Simulation summary

At the DD-r²SCANH with spin-orbit coupling level, CdPdSn2O6 [Cmmm] shows a DD-r²SCANH direct–fundamental gap difference Eg,dir − Eg of 0.95 eV.
At the r²SCAN+rVV10 level, NiTiTe3 [P63mc] shows a volume per atom of 23 Å^3/atom.
At the r²SCAN+U level, Sr3MnTi4O12 [P42/nmc] shows a bulk modulus K of 191 GPa.
According to r²SCAN+rVV10, RhIrC4N4 [I4/m, #87] has a magnetic moment of 0.0 Bohr magnetons per atom.
At the r²SCANh level, Ca23GeSb8B8O24 [P3, #143] shows a volume per atom of 18 Å^3/atom.
At the r²SCAN+rVV10 level, Hg3CdSe4 [Pmn21] shows a magnetic moment of 0.0 Bohr magnetons per atom.
At the r²SCAN+rVV10 level, SbTeSe [C2/m, #12] shows an E_form of -0.2 eV atom⁻¹.
According to HSE06, PdGe64 [R-3m, #166] has a calculated band gap with SOC of 0.35 eV.
According to r²SCAN+U, V_O^{0} in MnMg3O4 [Cmmm, #65] has a total magnetic moment difference (cell with one vacancy minus perfect cell) of 0.00 μB.
At the r²SCAN level, RhNb [Pmma, #51] shows a root-mean-square Fermi speed ⟨v_F²⟩^(1/2) of 4.64 10⁵ m/s, a plasma frequency along the a axis of 4.32 eV, a ħω_p,b of 5.94 eV and an ωp (E ∥ c) of 5.83 eV.
At the rev-vdW-DF2 level, Ir9N2H6As9S9 [P21, #4] shows an E_form of -0.5 eV atom⁻¹.
According to r²SCAN, WScO4Cl [P4/nmm, #129] has a bulk modulus K of 57 GPa.
According to r²SCAN, the (110) surface of InAlTe2 [I4/mcm] has an ionisation energy of 4.6 eV.
At the r²SCAN level, InHgPSe [Pmn21, #31] shows a shear modulus G of 22 GPa and a modulus of elasticity in tension of 59 GPa.
At the HSE06+D3 level, a neutral S vacancy in TlBi4In7S18 [Pm] shows a total magnetic moment difference (cell with one vacancy minus perfect cell) of 0.00 μB.
According to r²SCAN+rVV10, CsAsS [R-3, #148] has an E_form of -0.9 eV atom⁻¹.
According to r²SCAN+U+rVV10, TiO7N2 [P31, #144] has an E_form of -1.1 eV atom⁻¹.
At the r²SCAN level, V15N16 [P-6m2, #187] shows a weighted surface energy of the Wulff shape of 1.15 J/m2, a fraction of the Wulff shape covered by the predominant {hkl} family of 73 % and an elongation of the Wulff shape of 1.
At the r²SCAN+rVV10 level, Re2NiZn2TeO14 [P-31c, #163] shows a ρ of 6.05 g/cm3 and a decomposition energy (negative if stable) of 16 meV per atom.
According to r²SCAN, V_O^{0} in Hf2Sc2Ba4O11 [P4/mmm, #123] has a vacancy formation energy of the most electronegative element of 5.88 eV and a total magnetic moment difference (cell with one vacancy minus perfect cell) of 2 μB.
At the r²SCAN level, a neutral O vacancy in Ru2Ta3O10 [P21/c] (O-rich) shows an E_form of 4.3 eV.
According to r²SCAN+rVV10, Al4Cs2Sb3Te2I [P-4m2, #115] (remark: with most of the surface rearranged) has a weighted surface energy of the Wulff shape of 0.51 J/m2, a fraction of the Wulff shape covered by the predominant {hkl} family of 38 %, a flatness of the equilibrium crystal shape of 1.45, an elongation of the Wulff shape of 1, a Wulff shape sphericity Ψ of 0.92 and an energy of formation for a particle 5 nanometres in size of -0.589 eV atom⁻¹.
According to r²SCANh, TiSi2O6 [C2/c, #15] has a volume per atom of 12 Å^3/atom.
At the PBEsol level, the GaNiCoGe2 (11-20) surface [P3m1, #156] (spin polarisation off) shows a γ_surf of 1.0 J/m2.